Calculated properties

r2SCAN+rVV10 run on LiCdAs (space group F-43m), on the lattice of LiZnAs finished: mean electron mass = 0.09 m_e
GLLB-SC run on Li3Sb (trilithium antimonide) (space group #225), strained +3.6% in shear between [001] and [110] (remark: doubtful: differences from other cells or methods may come from unequal k-meshes, smearings or other settings) finished: mean electron mass = 0.36 m_e
LDA run on BSb (boron antimonide) (space group #216) finished: mean electron mass = 0.32 m_e
r²SCAN run on fluorite cadmium(II) fluoride finished: mean electron mass = 0.40 m_e; vs expt.: electron mass = 0.4 m_e
PBE+D3(BJ) run on GaAlO3 (space group #160), (0001) in-plane biaxial strain of +1%, no out-of-plane cell relaxation finished: mean electron mass = 0.29 m_e
WC run on K2NiF4-type dibarium stannate, under 4.5 GPa finished: mean electron mass = 0.39 m_e
rev-vdW-DF2 run on MgO (magnesia) (space group #225), -0.8% [001] uniaxial strain finished: mean electron mass = 0.35 m_e
PBEsol+D3(BJ) run on SnCdZnTe3 (space group #156) finished: mean electron mass = 0.42 m_e